Calculated properties

[HSE06@PBE] moganite (SiO2), (001) surface plane, 10.3 Å thick film: electron affinity = 4.1 eV; vs experiment: SiO2 (amorphous): electron affinity 0.9 eV (300 K, approximate)
[PBE+D3] (010)-oriented monoclinic KO3Cl surface, 14.0 Å thick film: electron affinity = 2.0 eV
[LDA] Bi2Te2Se (R-3m), two-dimensional (2D) nanosheet, 1L nanosheet: electron affinity = 4.7 eV
[SCAN] (001)-oriented monoclinic HfO2 surface (P21/c), 10.5 Å thick film (remark: doubtful: the cells may differ in a second way, such as a distortion that only some of them made, so their differences needn't come from the stated change): electron affinity = 2.9 eV; vs experiment: HfO2 (phase not stated): electron affinity 2.5 eV
[HSE06] (11-20)-oriented CuPt-type InGaAs2 surface, 10.4 Å thick film: electron affinity = 3.9 eV
[PBE] ZnSnO3 (zinc tin oxide) (C2/m), (001) surface plane, 23.0 Å thick film: electron affinity = 6.1 eV
[LDA] (11-20)-oriented InAl2BSb4 surface (R3m), 10.5 Å thick film: electron affinity = 4.4 eV
[PBE] (010)-oriented Mg2Cd3SeTe4 surface (Cm), 4.6 Å thick film: electron affinity = 3.4 eV
[LDA] (100)-oriented Cd2ZnSSe2 surface (I-4m2), 8.4 Å thick film: electron affinity = 4.4 eV
[PBEsol] AlN (aluminum nitride) (Fm-3m), (001) surface plane, 18.2 Å thick film: electron affinity = 1.4 eV; vs experiment: AlN (wurtzite, P63mc): electron affinity 1.9 eV (298 K)
[PBE] (11-20)-oriented 9R-ZnS surface, 7.7 Å thick film: electron affinity = 3.6 eV; vs experiment: ZnS (zincblende, F-43m): electron affinity 3.9 eV
[rSCAN] (001)-oriented SiSn surface (Pmma), H-terminated 12.2 Å slab: electron affinity = 4.1 eV
[optB88-vdW] BaH2 (Pnma), (010) surface, 4.1 Å film: electron affinity = 1.6 eV
[AM05] (110)-oriented rutile GeO2 surface (P42/mnm), 15.7 Å thick film: electron affinity = 6.3 eV
[PBE0] (11-20)-oriented In2CS surface (R3m), 7.7 Å thick film: electron affinity = 3.8 eV
[PBE] (0001)-oriented GdH3O3 surface (P63/m), 5.4 Å thick film: electron affinity = 2.4 eV